Calculated properties

crystal	symmetry	functional	remark	ΔE_mix vs. I4/mmm MgZr3 and I4/mmm MgIn3 [meV/atom]
orthorhombic In3Zr3Mg2	C222	r2SCAN	doubtful: the cell and its end members may not have kept one structure	-128.0